(101) tetragonal HfPdZn4 surface (P4/mmm), 11.5 Å film by PET-OMAD-S (machine-learned potential) -> surface energy per unit area 1.64 J/m2
tetragonal Sr2CaInN (P4/mmm), lanthanum on the strontium site (LaSr), 1 in 16 by vdW-DF2 (remark: doubtful: it includes the strain energy of another functional's geometry) -> energy of substitution -0.90 eV
1T-TiS2, zinc on the titanium site (ZnTi), 1 in 9 by vdW-DF-cx (remark: doubtful: it includes the strain energy of another functional's geometry) -> energy of substitution 4.40 eV
cubic TiIrCuAl (F-43m) by DFT-r2SCAN -> electronic DOS in a window of about ±0.2 eV centered on the Fermi energy 0.779 states/eV per atom, Fermi velocity averaged over the Fermi surface 2.947 10⁵ m/s
Y2Rh3Cu (R-3m), Au substituting for Cu, 12.5% Au by DFT-HSE06 -> electronic DOS in a window of about ±0.4 eV centered on the Fermi energy 0.558 states/eV per atom
Al6As5Sb (Pmm2), neutral Al vacancy (site 2 of 4), 48-atom cell, from the pure elements by N12 (remark: doubtful: it includes the strain energy of another functional's geometry) -> defect formation enthalpy ΔHf 3.73 eV
tetragonal Nb8Ru (I4/mmm) by DFT-PBEsol -> formation enthalpy -0.12 eV/atom
monoclinic Ta2Nb4C3 (Cm) by DFT-HSE06 -> electronic DOS in a window of about ±0.4 eV centered on the Fermi energy 0.235 states/eV per atom
tetragonal Mg8Ga2SnPb (I4/mmm) by DFT-PBEsol -> V/N 24.1 Å³/atom
triclinic Sn3Se2S4 (P-1) by PET-OMat-S+D3(BJ) (machine-learned potential) -> V/N 23.8 Å³/atom
hexagonal Au3Zn (P-6m2), cadmium on the zinc site (CdZn), 1 in 9 by PET-OMAD-S (machine-learned potential) -> energy of substitution 0.32 eV
TiCo2Al2 (R3m), (11-20) surface, 4.1 Å film by PET-OMat-S (machine-learned potential) (remark: doubtful: the cells may differ in a second way, such as a distortion that only some of them made, so their differences needn't come from the stated change) -> surface energy per unit area 1.61 J/m2
La2ZnGa3Al4 (P-4m2) by DFT-HSE06 -> electronic DOS in a window of about ±0.4 eV centered on the Fermi energy 0.340 states/eV per atom
Sc2Se3 (P21/m), (010) surface, 3.8 Å film by DFT (LDA) (remark: doubtful: it includes the strain energy of another functional's geometry) -> surface energy per unit area 0.59 J/m2
(001) orthorhombic MgPd2As surface (Pnma), 8.4 Å film by HSEsol -> E_vac − EF 4.68 eV
Zr5ZnSn3 (P63/mcm), In substituting for Sn, 1 in 12 by DFT-r2SCAN -> energy of substitution 0.74 eV
Mg5MnS6 (C2/m), Fe substituting for Mn, 1 in 4 by vdW-DF-cx -> total spin moment ms of the cell 19 μB, largest local magnetic moment (spin contribution) 4.371 μB
In2Ga6Se7S, tellurium on the selenium site (TeSe) (site 1 of 7) in a sheet, 1 in 14 by DFT-PBEsol -> CBM depth below vacuum 3.99 eV
rhombohedral Pd2Sn4Sb (R-3m), neutral tin vacancy defect (VSn) (4-fold site), 28-atom cell, from the pure elements by DFT-PBEsol -> defect formation enthalpy ΔHf 0.97 eV
Rb2PdO2 (Cmc21), (010) surface, 16.8 Å film by DFT-HSE06 -> calculated band gap 1.09 eV
(110) L21 Zr2TiAl surface, 7.2 Å film by DFT-PBEsol -> electronic DOS in a window of about ±0.2 eV centered on the Fermi energy 1.391 states/eV per atom, spin polarization around the Fermi energy 4.12 %, largest local magnetic moment (spin contribution) 1.306 μB
monoclinic Ag3Au5Sn8 (C2/m) by rMS-RPBEl -> electronic DOS in a window of about ±0.4 eV centered on the Fermi energy 0.344 states/eV per atom
(100) tetragonal TiNbSb surface (P4/nmm), 8.8 Å film by optB86b-vdW -> electronic DOS in a window of about ±0.2 eV centered on the Fermi energy 1.002 states/eV per atom
rhombohedral In4Ga3N7 (R3m), neutral copper interstitial (Cu(i)), 42-atom cell by DFT-r2SCAN -> greatest distance moved by any host atom 0.630 Å